Computed values

When gaseous CuC5F3H9O5P, the monomer of Cu4(C3H9O3P)4(O2CCF3)4 (C3H9O3P has SMILES COP(OC)OC) (from the crystal with space group P-1, 2 formula units per primitive cell, an ordered model of a disordered crystal) is calculated with rev-vdW-DF2, the lowest normal-mode frequency (harmonic) is 12 1/cm.